First-principles data

RPBE predicts that InGa2AlO6 [Cm] (remark: doubtful: it includes the strain energy of another functional's geometry) has an enthalpy of mixing ΔH_mix from the Cm end members Ga3AlO6 and In3AlO6 of -4.798 meV atom⁻¹.
WC predicts that In2GaAlO6 [No. 8] (remark: doubtful: it includes the strain energy of another functional's geometry) has an enthalpy of mixing ΔH_mix from the Cm end members Ga3AlO6 and In3AlO6 of -8.479 meV atom⁻¹.